DFT-HSE06 predicts that a Cu dopant on a Si site in melt-quenched amorphous O₆₆.₆₇Si₃₃.₃₃ (remark: this method failed its lab check; a learned potential made the glass; HSE06 spreads holes too much in silica) has a standard deviation over sites of the transition level above valence band (-1/-2) of 0.17 eV.
DFT-HSE06 predicts that a Cu dopant on a La site in melt-quenched amorphous La₄₀O₆₀ (remark: this method failed its lab check; a learned potential made the glass) has a standard deviation over sites of the transition level above valence band (-1/-2) of 0.15 eV.
DFT-HSE06 predicts that interstitial Ag in amorphous Ta2O5 (remark: this method failed its lab check; a learned potential made the glass; the carrier often lies away from the defect) has a standard deviation over sites of the transition level above valence band (+3/+2) of 0.53 eV and a standard deviation over sites of the transition level above valence band (+3/+1) of 0.24 eV.
DFT-HSE06 gives a Cd dopant on a Si site in melt-quenched amorphous Si₀.₄₂₈₆N₀.₅₇₁₄ (remark: this method failed its lab check in oxides; a learned potential made the glass) a standard deviation over sites of the transition level above valence band (-1/-2) of 0.26 eV.